formula & space group & system & method & remark & result & lab value \\
\hline
AlB2-type Ga2Ba & - & - & DFT (PBE) & - & net magnetic moment μ 0.00 μB/atom & - \\
InAs–GaAs alloy (47% GaAs) doped with Zn to 10^18.5 cm⁻³, grown at 850 °C, anion share 0.6 and a hydrogen partial pressure of 10^−1 bar, with a post-growth anneal at 400 °C & - & - & HSE (33% exact exchange) defect energies with PBEsol corrections in mass action & - & log10 of the p-type carrier density in 1/cm³ 18.50 & - \\
Nb4AlSn2Si & I4/mcm & - & r2SCAN meta-GGA & - & net magnetic moment μ 0.00 μB/atom & - \\
La2OsSiAs & C2/m & (001) surface & r2SCAN meta-GGA & - & surface energy per unit area 0.56 J/m2 & - \\
Cu2BaS2 & P42/m & - & r2SCAN meta-GGA & - & net magnetic moment μ 0.00 μB/atom & - \\
CdNd4S5F4 & P4/nmm & face: (1 1 5) & r2SCAN meta-GGA & - & weighted surface energy γ̄ (Wulff shape) 0.61 J/m2; Wulff area fraction of the main facet family 45 %; flatness of the equilibrium crystal habit 2.04; elongation of the equilibrium crystal shape 1; degree of sphericity of the equilibrium crystal habit 0.83; 5 nm particle formation energy -2.873 eV per atom & - \\
ScTi10As12 & P3m1 & compare: mixture & BEEF-vdW & - & BEEF-vdW formation energy -0.821 eV per atom; formation energy uncertainty from the BEEF-vdW ensemble 0.162 eV per atom; uncertainty in the energy above the competing-phase mixture 11 meV/atom; ensemble probability of stability against decomposition into its competing phases 0.0 % & - \\
Pt3Ba(0001) surface & R-3m & another cut & r2SCAN meta-GGA & - & surface energy per unit area 1.14 J/m2 & - \\
BiPdMg(3 3 1) surface & F-43m & - & r2SCAN+rVV10 & - & surface energy per unit area 0.99 J/m2 & - \\
PdSr & Pm-3m & - & DFT (PBE) & - & heat of formation -0.54 eV per atom & - \\
calcite-type GaBO3 & - & - & r2SCAN meta-GGA & - & hole self-trapping energy 0.70 eV; ε_STH − ε_VBM 1.94 eV & - \\
Hf2N2S & P63/mmc & - & r2SCAN meta-GGA & - & heat of formation -2.00 eV per atom & - \\
Tl3IBr2 & P4/mmm & - & r2SCAN+rVV10 & - & density 7.62 g/cc; decomposition energy (negative if stable) 9 meV/atom; E_coh per atom 2.78 eV per atom & - \\
PbNa2Cl4 & Pbam & - & r2SCAN+rVV10 & - & net magnetic moment μ 0.00 μB/atom & - \\
ScBeAlC2 & P2/m & - & r2SCAN meta-GGA & - & rigidity modulus 162 GPa; Young's modulus (Y) 375 GPa & - \\
germanium–silicon with 50% silicon content, grown at 900 °C and doped with gallium to 10^19.35 atoms/cm³ & - & - & r2SCAN & in holes, at the solubility limit & log10 of the doping limit per cubic centimeter 20.70 & - \\
Hg3Ag4Y6O14 & P63/m & - & r2SCAN meta-GGA & - & theoretical bandgap energy 2.88 eV & - \\
NiDyC2(1 1 1) surface & Amm2 & - & RPBE & - & RPBE activation energy for N2* dissociation 2.47 eV; activation barrier E_a for dissociating gaseous N2 on the surface, calculated with the RPBE functional 2.03 eV; final-state energy E_FS for N2 dissociation (adjacent fragments, RPBE) 0.31 eV; E_TS for N2 dissociation in RPBE 2.03 eV; DFT-RPBE adsorption energy E_ad of molecularly adsorbed N2 -0.45 eV & - \\
Na4CO4 & P-1 & - & r2SCAN meta-GGA & - & theoretical bandgap energy 3.81 eV & - \\
TlPd2Sc(1 1 0) surface & Fm-3m & - & r2SCAN+rVV10 & - & vacuum work function 4.15 eV & - \\
BiCa2I & P63/mmc & - & r2SCAN+rVV10 & - & heat of formation -1.35 eV per atom & - \\
FeOCl & Pmmn & - & r2SCAN+rVV10 & - & heat of formation -1.47 eV per atom & formation enthalpy = -408.4 kJ/mol (rhombic, 298 K) \\
NiLaGe2(0 1 0) surface & Cmcm & - & PET-MAD & - & MLIP transition-state energy for H2 dissociation on MLIP-relaxed structures 0.31 eV; machine-learned force field (MLFF) energy of side-by-side H2 dissociation products at MLFF-optimized geometries -0.49 eV & - \\
0.3% In-doped Cu with 80 nm grains and Σ5(310) GBs & - & - & PBE with saddles & - & self-diffusion activation energy in the solute-covered boundary 1.07 eV; solute concentration in the grain interior 0.157 at%; E_segr -0.846 eV; log10 hours to failure 4.13 & - \\